Computed values

| Compound | Method | Calculated VBM–CBM gap [eV] |
|---|---|---|
| wurtzite-stannite MgCu2SiSe4 | DFT-HSE06 | 2.11 |